Calculated properties

half-Heusler MgLiP (space group #216), (111) face | r²SCAN (remark: may be polar) | surface energy γ 0.82 J m-2
Mg3CdTe4 (space group P-43m) | DD-RSH-CAM with spin-orbit coupling | calculated smallest vertical gap relative to the band gap Eg, both from DD-RSH-CAM 0.00 eV
InIBr (space group C2) | r2SCAN+rVV10 | B0 12 GPa
Zn₂O₅S (space group #12) | r2SCAN+rVV10 | ΔEf -1.60 eV/atom